Computed values

With PBE+D3(BJ), we obtain for a two-dimensional structure of Br1 Li1 O4 (on the lattice of LiO4I) an ionization energy of 8.2 eV. Calculations on the tin silicide SnSi₃ (space group P4̄m2) with vdW-DF-cx yield a volume of 24 Å³ per atom.